Calculated properties

| formula | functional | remark | result |
|---|---|---|---|
| the gas-phase ligand exchange PtH(CH3)(CO)2 + SiH4 → PtH2(CO)2 + SiH3CH3 | ωB97M-V//ωB97X-D3(BJ) | not checked against measurements; DFT didn't confirm the whole path | enthalpy of the singlet transition state for step 1 of 2 relative to the separated reactants at 298 K 66.0 kJ mol⁻¹ |
| gas-phase formation of MoO(CH3)Cl3 and In(CH3)2Cl from MoOCl4 and In(CH3)3 via ligand exchange | PW6B95-D3(BJ)//ωB97X-D3(BJ) | not checked against measurements; part of the path wasn't followed, so the barrier may be higher | enthalpy barrier at 298 K for the singlet channel relative to the free reactants -22.1 kJ mol⁻¹ |
| bimolecular oxidative-addition reaction between Rh(CH2CHCH2)(CO)2(g) and SiH4(g) producing RhH(CH2CHCH2)(SiH3)(CO)2(g) | r2SCAN-D4//ωB97X-D3(BJ) | the same calculation in ωB97M-V missed its lab check on activation energies; a lower saddle may exist; part of the path wasn't followed, so the barrier may be higher | enthalpy barrier at 298 K for the singlet channel relative to the free reactants -1.4 kJ mol⁻¹ |
| reaction of Ta(OH)2Br3 with H2O to form Ta(OH)3Br2 and HBr in the gas phase | CCSD(T)//ωB97X-D3(BJ) | the same calculation in ωB97M-V missed its lab check on activation energies; a lower saddle may exist; its basis overbinds saddles with such heavy atoms, so the barrier is probably too low | enthalpy of the singlet transition state for step 1 of 2 relative to the separated reactants at 298 K -6.3 kJ mol⁻¹ |